{"compound": "CCHCHC on the (0001) surface of ruthenium precovered with 9.8 oxygen atoms per nm²", "system": "simulation cell of 1.02 nm² in the surface plane", "method": "rev-vdW-DF2", "remark": "this method missed its lab check on clean surfaces", "reaction energy of formation from gaseous CH4 and gaseous H2 [eV]": 4.89, "ΔΔE_ads vs. clean surface (positive = weaker binding) [eV]": 1.51}